First-principles data

MgZnO2 in R-3m, No. 166 was studied in SevenNet-0 (machine-learned potential), where its shear modulus (Hill average) equals 65.87 GPa, its Young's modulus (Hill average) equals 173.5 GPa and its energy relative to the Cmmm (form 1) structure equals 4.450 meV/atom.
Sr2TiFeO6 in Fm-3m, No. 225 (in the Sr2RuFeO6 lattice) was studied in DFT-PBEsol (remark: doubtful), where its shear modulus (Hill average) equals 101.1 GPa, its Young's modulus (Hill average) equals 248.8 GPa, its elastic constant C11 equals 275.9 GPa, its elastic constant C12 equals 92.65 GPa, its elastic constant C44 equals 108.0 GPa and its Poisson's ratio (Hill average) equals 0.230.